Computed values

Task: estimate the DFT-r2SCAN result for CaIr5Si3 (P21/m).
Answer: energy of formation -0.81 eV/atom

Task: estimate the DFT-r2SCAN result for Ga3N2 (P-4m2).
Answer: energy of formation -0.49 eV/atom

Q: What does HSEsol give for Rb3Sb2Br9 (P-3m1)?
A: The energy of formation is -1.22 eV/atom.

Q: What does DFT-r2SCAN give for TaNbIr6 (Fm-3m)?
A: The energy of formation is -0.71 eV/atom.

Q: What does r2SCAN+rVV10 give for Ni2MoS5 (P63/mmc)?
A: The energy of formation is -0.43 eV/atom.

Q: What does DFT-r2SCAN give for Sr2La2NbAs5 (P21/m) (no spin)?
A: The energy of formation is -1.32 eV/atom.

Task: estimate the r2SCAN+rVV10 result for MgSc2Te4 (Fd-3m).
Answer: energy of formation -1.32 eV/atom

Q: What does DFT-r2SCAN give for Cu2HfO4 (P-1)?
A: The energy of formation is -1.98 eV/atom.

Task: estimate the r2SCAN+rVV10 result for Rh2SiSe5 (Pbam).
Answer: energy of formation -0.57 eV/atom

Q: What does DFT-r2SCAN give for Co6InN3 (Cmcm)?
A: The energy of formation is 0.08 eV/atom.

Q: What does r2SCAN+rVV10 give for WBi3 (P-3m1)?
A: The energy of formation is 0.06 eV/atom.

Q: What does DFT-r2SCAN give for CsBaSi2NH6F22 (P1)?
A: The energy of formation is -2.33 eV/atom.

Task: estimate the DFT-r2SCAN result for V3MoC4 (P63/mmc).
Answer: energy of formation -0.44 eV/atom

Q: What does r2SCAN+rVV10 give for Ca2ScAsS2 (I4/mmm)?
A: The energy of formation is -2.18 eV/atom.

Task: estimate the r2SCAN+rVV10 result for Cu6InP3 (R3m).
Answer: energy of formation -0.03 eV/atom

Task: estimate the DFT-r2SCAN result for Ti2Co12P7 (P-6).
Answer: energy of formation -0.65 eV/atom